1. Y4Rh2Pd [I-42d]: DFT (r2SCAN) real part ε1 of the complex permittivity for 633 nm light 0.93, ε″(633 nm) 25
2. Ta3Pd7Au2 [I4/mmm]: DFT (r2SCAN) real part ε1 of the complex permittivity for 633 nm light 17, ε″(633 nm) 25
3. Sc2AlGe2 [Immm]: DFT (r2SCAN) real part ε1 of the complex permittivity for 633 nm light 2.4, ε″(633 nm) 19
4. Zr6ZnBi [Pm-3]: DFT (r2SCAN) real part ε1 of the complex permittivity for 633 nm light -7.0, ε″(633 nm) 22
5. CaIr2Ga2 [I4/mmm]: DFT (r2SCAN) real part ε1 of the complex permittivity for 633 nm light -1.2, ε″(633 nm) 17
6. Y2Ir3Ge5 [Ibam]: DFT (r2SCAN) real part ε1 of the complex permittivity for 633 nm light 5.6, ε″(633 nm) 13
7. Mg6CuAg5 [Cmmm]: DFT (r2SCAN) real part ε1 of the complex permittivity for 633 nm light -11, ε″(633 nm) 20
8. TaRuB [Pmma]: DFT (r2SCAN) real part ε1 of the complex permittivity for 633 nm light 15, ε″(633 nm) 27
9. RbEuS2 [R-3m]: r2SCAN+rVV10 real part ε1 of the complex permittivity for 633 nm light 3.9, ε″(633 nm) 1.8
10. Mg2MnNbN4 [P2/m]: DFT (r2SCAN) real part ε1 of the complex permittivity for 633 nm light 8.5, ε″(633 nm) 4.1
11. Ca2Ru2Ga [Immm]: DFT (r2SCAN) real part ε1 of the complex permittivity for 633 nm light 0.31, ε″(633 nm) 19
12. Mg3WRh4 [P4/mmm]: DFT (r2SCAN) real part ε1 of the complex permittivity for 633 nm light -6.4, ε″(633 nm) 17
13. W2NiB2 [P4/mbm]: DFT (r2SCAN) real part ε1 of the complex permittivity for 633 nm light 1.9, ε″(633 nm) 27
14. Na3Mn4F12 [Im-3]: r2SCAN+U real part ε1 of the complex permittivity for 633 nm light 1.2, ε″(633 nm) 0.04
15. CaIrB [Cmce]: DFT (r2SCAN) real part ε1 of the complex permittivity for 633 nm light 1.6, ε″(633 nm) 11
16. ordered Sr0.5Ca0.5Mg0.5Zn0.5 [F-43m]: DFT (r2SCAN) real part ε1 of the complex permittivity for 633 nm light -5.9, ε″(633 nm) 13
17. Ni2PtBi6 [P-31m]: r2SCAN+rVV10 real part ε1 of the complex permittivity for 633 nm light -15, ε″(633 nm) 35
18. La2Se5 [Cmcm]: r2SCAN+rVV10 real part ε1 of the complex permittivity for 633 nm light -2.2, ε″(633 nm) 1.7
19. HfTi2Al [Cmcm]: DFT (r2SCAN) real part ε1 of the complex permittivity for 633 nm light 3.2, ε″(633 nm) 23
20. CaCr2As2 [I4/mmm]: DFT (r2SCAN) real part ε1 of the complex permittivity for 633 nm light 4.6, ε″(633 nm) 9.7
21. Y2RuSn [P4/mmm]: DFT (r2SCAN) real part ε1 of the complex permittivity for 633 nm light 1.4, ε″(633 nm) 23
22. TiSe (titanium monoselenide) [P-6m2]: DFT (r2SCAN) real part ε1 of the complex permittivity for 633 nm light 8.3, ε″(633 nm) 16
23. NbSeS [P-3m1]: r2SCAN+rVV10 real part ε1 of the complex permittivity for 633 nm light 10, ε″(633 nm) 5.8
24. LaMg4Ag2 [P42/mnm]: DFT (r2SCAN) real part ε1 of the complex permittivity for 633 nm light -16, ε″(633 nm) 21